Simulation summary

Compound  Symmetry  Case  Theory  On-site force constant of Pt (softest direction) [eV/Å²]  On-site force constant of Pt (intermediate direction) [eV/Å²]  On-site force constant of Pt (stiffest direction) [eV/Å²]
wurtzite AlN  P63mc  interstitial Pt, neutral  r²SCAN  5.0  17.7  46.1